AlSb/ZnTe heterojunction, (110) orientation, at the in-plane lattice constant of AlSb
functional: HSE06 + spin-orbit coupling
VBM of AlSb relative to ZnTe: 0.376 eV
computed energy gap of AlSb: 1.54 eV
computed energy gap of ZnTe: 1.84 eV

In0.9375Al0.0625As0.875Sb0.125/In0.6875Al0.0625Ga0.25As0.6875Sb0.3125 heterojunction, (001) orientation, at the in-plane lattice constant of GaSb
functional: HSE06 + spin-orbit coupling
VBM of In0.9375Al0.0625As0.875Sb0.125 relative to In0.6875Al0.0625Ga0.25As0.6875Sb0.3125: -0.134 eV
computed energy gap of In0.9375Al0.0625As0.875Sb0.125: 0.250 eV

β-Al0.25Ga1.75O3/β-Ga2O3 on β-Al0.75In0.5Ga0.75O3(010)
functional: a dielectric-dependent hybrid + spin-orbit coupling
remark: this method failed a lab check: barrier for holes
VBM of β-Al0.25Ga1.75O3 relative to β-Ga2O3: 0.0324 eV

LaYO3/LaLuO3 heterojunction, (001) orientation, at the in-plane lattice constant of LaLuO3
functional: a dielectric-dependent hybrid + spin-orbit coupling
VBM of LaYO3 relative to LaLuO3: -0.418 eV
computed energy gap of LaYO3: 6.91 eV
computed energy gap of LaLuO3: 6.56 eV

KNbxSb1−xO3 (x = 0.75)/NaTaxNb1−xO3 (x = 0.25) heterojunction, (001) orientation, at the in-plane lattice constant of BaTiO3
functional: a dielectric-dependent hybrid + spin-orbit coupling
VBM of KNb0.75Sb0.25O3 relative to NaTa0.25Nb0.75O3: -0.194 eV
computed energy gap of KNb0.75Sb0.25O3: 3.18 eV
computed energy gap of NaTa0.25Nb0.75O3: 3.21 eV

BaxSr1−xZrO3 (x = 0.5)/LaxY1−xLuO3 (x = 0.5) heterojunction, (001) orientation, at the in-plane lattice constant of Ba0.5Sr0.5HfO3
functional: a dielectric-dependent hybrid + spin-orbit coupling
VBM of Ba0.5Sr0.5ZrO3 relative to La0.5Y0.5LuO3: -0.797 eV
computed energy gap of Ba0.5Sr0.5ZrO3: 5.49 eV
computed energy gap of La0.5Y0.5LuO3: 6.42 eV

InxAl1−xP (x = 0.625)/In0.25Ga0.75As0.9375P0.0625 heterojunction, (001) orientation, at the in-plane lattice constant of In0.625Al0.375P
functional: HSE06 + spin-orbit coupling
VBM of In0.625Al0.375P relative to In0.25Ga0.75As0.9375P0.0625: -0.657 eV
computed energy gap of In0.25Ga0.75As0.9375P0.0625: 0.967 eV

Zn0.1875Mg0.8125S/In0.5Al0.5P on Ge(110)
functional: HSE06 + spin-orbit coupling
VBM of Zn0.1875Mg0.8125S relative to In0.5Al0.5P: -1.70 eV
computed energy gap of Zn0.1875Mg0.8125S: 4.11 eV
computed energy gap of In0.5Al0.5P: 2.17 eV

ZnxCd1−xS (x = 0.0625)/In0.9375Ga0.0625As0.875P0.125 heterojunction, (110) orientation, at the in-plane lattice constant of Hg0.5Cd0.5S
functional: HSE06 + spin-orbit coupling
VBM of Zn0.0625Cd0.9375S relative to In0.9375Ga0.0625As0.875P0.125: -1.45 eV
computed energy gap of Zn0.0625Cd0.9375S: 2.08 eV
computed energy gap of In0.9375Ga0.0625As0.875P0.125: 0.501 eV

β-(AlxGa1−x)2O3 (x = 0.375)/β-AlxIn1−xGaO3 (x = 0.75) heterojunction, (001) orientation, at the in-plane lattice constant of β-Al0.75Ga1.25O3
functional: a dielectric-dependent hybrid + spin-orbit coupling
remark: this method failed a lab check: barrier for holes
VBM of β-Al0.75Ga1.25O3 relative to β-Al0.75In0.25GaO3: -0.0454 eV

LaGa0.75Sc0.25O3/YScO3 on K0.5Ag0.5TaO3(001)
functional: a dielectric-dependent hybrid + spin-orbit coupling
VBM of LaGa0.75Sc0.25O3 relative to YScO3: -0.0292 eV
computed energy gap of LaGa0.75Sc0.25O3: 6.40 eV
computed energy gap of YScO3: 6.66 eV

β-Ga2O3/β-Al0.25In0.25Ga1.5O3 heterojunction, (−201) orientation, at the in-plane lattice constant of β-Ga2O3
functional: a dielectric-dependent hybrid + spin-orbit coupling
remark: this method failed a lab check: barrier for holes
VBM of β-Ga2O3 relative to β-Al0.25In0.25Ga1.5O3: -0.0981 eV